First-principles data

Task: estimate the DFT-PBE result for tetragonal TiBaO3 in P4mm, #99 (under uniaxial strain of -0.5% in the [001] direction).
Answer: energy relative to the unstrained structure 0.119 meV atom⁻¹ and uniaxial tensile stress (negative in compression) -0.312 GPa

Task: estimate the DFT-PBE result for TiHfCN in R3m (+2.4% uniaxial strain along [1-100]).
Answer: cell length a 3.210 Å, c lattice constant 15.33 Å, mass per unit volume 9.324 g/cm³, mean NN distance 2.209 Å, shortest Ti nearest-neighbour distance 2.182 Å and longest Ti–neighbour distance in the first coordination sphere 2.265 Å

Task: estimate the rigid-ion Morse (force field) result for ordered Mg0.5Zn0.5O in R3m, #160 (at a pressure of 8 GPa).
Answer: cell volume per atom 11 Å^3/atom

Q: What does DFT-PBEsol give for ZnMgAs2O7 in C2/m, #12 (C2 ordered phase, 67% dissimilar pairs)?
A: The electron effective mass m* is 0.34 mₑ.